Simulation summary

Task: estimate the r2SCAN result for c-Ge (Fd-3m) at a substitutional N doping level of 2.0×10²⁰ cm⁻³ (atomic fraction 0.463%) (periodically repeated neutral impurity with -43m point symmetry, at the pure host's r2SCAN lattice constants) (remark: not checked against measurements).
Answer: avg. NN bond length at the N atom 2.137 Å, N off-center displacement 0.00 Å and average first-nearest-neighbor (1NN) distance at the host site prior to substitution 2.458 Å

Task: estimate the r2SCAN result for SiGe (space group F-43m) doped with N to 1.5×10²¹ cm⁻³ (6.25% substitution of Ge) (periodically doped ordered alloy, neutral dopants in the 3m-symmetric configuration, cell held at the pristine r2SCAN size and shape) (remark: not checked against measurements; another form is close in energy, and other methods may prefer it).
Answer: avg. NN bond length at the N atom 2.176 Å, minimum nearest-neighbour distance of N 1.854 Å, maximum nearest-neighbour distance of N 3.142 Å, N off-center displacement 0.61 Å, total moment μ_tot per dopant 1 Bohr magnetons and average first-nearest-neighbor (1NN) distance at the host site prior to substitution 2.402 Å

Task: estimate the r2SCAN result for diamond (Fd-3m) with N on 0.781% of the C sites (1.4×10²¹ cm⁻³) (periodic array of neutral dopants, at the undoped r2SCAN lattice, site symmetry 3m) (remark: not checked against measurements).
Answer: avg. NN bond length at the N atom 1.610 Å, minimum nearest-neighbour distance of N 1.472 Å, maximum nearest-neighbour distance of N 2.024 Å, N off-center displacement 0.23 Å, total moment μ_tot per dopant 1 Bohr magnetons and average first-nearest-neighbor (1NN) distance at the host site prior to substitution 1.541 Å